With r2SCAN meta-GGA, we obtain for A15 HgTi$_3$ a shear modulus of 77.0 GPa, an E-modulus of 191 GPa, a Poisson coefficient of 0.24, a mass density of 8.25 g cm⁻³, a hydrostatic bulk modulus of 122 GPa and an A$_U$ of 0.08.

Calculations on CmBN$_2$ (R$\bar{3}$c) with r2SCAN meta-GGA yield an effective mass of conduction electrons within the a–b plane of 1.4 m0 and an electron effective mass along [001] of 1.1 m0.

With r2SCAN meta-GGA, we obtain for Rh4PdGa3 (P4/mmm) a volume-normalized absorption cross section of a small nanosphere in water (400–700 nm) of 15 μm²/μm³ and a volume-normalized absorption cross section of a small nanosphere in water (700–1350 nm) of 4.5 μm²/μm³.

Calculations on CrHfTa (Imma) with r2SCAN meta-GGA yield a NN Cr–Cr separation of 2.62 angstrom, a nearest-neighbour bond length d(Ta–Cr) of 2.65 angstrom and a nearest-neighbour bond length d(Hf–Cr) of 3.06 angstrom.

With r2SCAN meta-GGA, we obtain for CuRh$_2$Zn$_3$ (Cmmm) a volume of 13.1 Å³ per atom.

With r2SCAN+rVV10, we obtain for AsBaIn (P3m1) an energy offset between the first and second valence bands of 1.33 eV.

Calculations on C$_{18}$H$_9$F$_4$N$_3$O$_4$ (P$\bar{1}$) with r2SCAN+rVV10 yield an average atomic basin volume of carbon from Bader analysis of 9.3 Å^3, an average atomic basin volume of hydrogen from Bader analysis of 6.3 Å^3, an average atomic basin volume of oxygen from Bader analysis of 16.0 Å^3, an average atomic basin volume of nitrogen from Bader analysis of 14.4 Å^3 and an average atomic basin volume of fluorine from Bader analysis of 14.3 Å^3.

With r2SCAN+rVV10, we obtain for Ag$_2$GeHgS$_2$Se$_2$ (C2) an Ag 4d electron count per atom (filled states) of 9.8, an occupied Ag 4d band centre relative to the VBM of -3.31 eV, a Hg 5d electron count per atom (filled states) of 10, an occupied Hg 5d band centre relative to the VBM of -6.82 eV, a Ge 4s electron count per atom (filled states) of 1.3 and an occupied Ge 4s band centre relative to the VBM of -10.27 eV.

With HSE06 hybrid DFT, we obtain for N$_8$Na$_4$Np$_3$Sc (C2/m) a computed bandgap of 0.96 eV.

With r2SCAN meta-GGA, we obtain for laurionite-type HIOSr a m$_e$* of 0.33 m0.

With r2SCAN meta-GGA, we obtain for LaNi$_6$Si$_4$ (P$\bar{6}$m2) a La 5d electron count per atom (filled states) of 2.6, an occupied La 5d band centre relative to E$_F$ of -3.27 eV, a La 4f electron count per atom (filled states) of 0.2, an occupied La 4f band centre relative to E$_F$ of -2.30 eV, a Ni 3d electron count per atom (filled states) of 8.9 and an occupied Ni 3d band centre relative to E$_F$ of -2.40 eV.

Calculations on K2CeErSe4 (P2/m) with r2SCAN+rVV10 yield a m$_h$* along b of 23 m0.

Calculations on CaCu$_6$O$_8$ (Fm$\bar{3}$m) with HSE06 hybrid DFT yield a largest magnitude of the magnetisation integrated over one Cu-centred atomic sphere of 0.68 μ_B.

With r2SCAN meta-GGA, we obtain for Zr(C2O4)(OH)2 (C2/c) an average Bader charge of Zr of 2.77 e, an average Bader charge of H of 0.64 e, an average Bader charge of C of 1.75 e and an average Bader charge of O of -1.26 e.

Calculations on the 99Ru Mössbauer effect in Al$_4$CuRu$_3$ (Pmmm) with r2SCAN meta-GGA yield a mean isomer shift δ with respect to metallic ruthenium of -0.44 mm/s.

With r2SCAN meta-GGA, we obtain for EuO$_7$Si$_2$Th (C2) an electron effective mass for density of states calculations of 0.37 m0, an effective DOS N$_c$ (T = 300 K) of 5.7e+18 per cm³, an energy distance to the next-lowest conduction band with the same spin orientation of 0.78 eV, an energy of the opposite-spin conduction band minimum above the CBM of 0.10 eV, a hole density-of-states effective mass of 42 m0 and an effective DOS N$_v$ (T = 300 K) of 6.9e+21 per cm³.